| compound | case | method | remark | energy of the transition state relative to the gas-phase reactant [eV] |
|---|---|---|---|---|
| the reaction Ru(acac)2(CO)2* → Ru(CH3C(O)CHC(CH2)O)(acac)(CO)2* + H* on Ru(0001) precovered with 5.7 NH per nm² | 1.59 nm² cell, acac: acetylacetonate | optB88-vdW//rev-vdW-DF2 | the same calculation in rev-vdW-DF2 missed its lab check on clean surfaces' barriers; any barrier to entering the layer is left out | -2.03 |